First-principles data

Calculations on the (110) facet of ScTiIrNi (No. 216) (t_film = 8.8 Å) with HISS+SOC (remark: doubtful: it includes the strain energy of another functional's geometry) yield a surface energy γ of 1.60 J/m^2.
With BEEF-vdW, we obtain for a neutral vacancy on the cobalt sublattice in Sc₄RuCo (No. 97) (24-atom supercell, elemental reference states) (remark: doubtful: it includes the strain energy of another functional's geometry) a formation energy E_f of 1.45 eV.
With SOGGA, we obtain for Ga₃AlP₃As (No. 25) a computed widest band gap in the vicinity of the Fermi level of 1.297 eV and a computed electronic gap between occupied and empty levels of 1.297 eV.
Calculations on the (100) facet of TiVO₄ (No. 51) (t_film = 7.6 Å) with DFT (r2SCAN) yield a N(E) within ~0.2 eV of E_F of 0.152 states/eV per atom and a spin polarization near the Fermi level of 99.99 %.